We ran rev-vdW-DF2 on an adsorbed Mo monomer on Si(100)-(2×1) with one H at each end of every surface dimer (reactive adsorption included) (remark: the same calculation in r2SCAN+rVV10 missed its lab check; an atom lies within the surface; it reacts with the surface, and a lower structure may well be missing) and found that its binding energy against the free atom (positive if bound) is 4.13 eV.